DFT results

Al2N2Sc3 [I4/mmm, tetragonal] was studied in r2SCAN, where its ΔEf equals -1.37 eV/atom.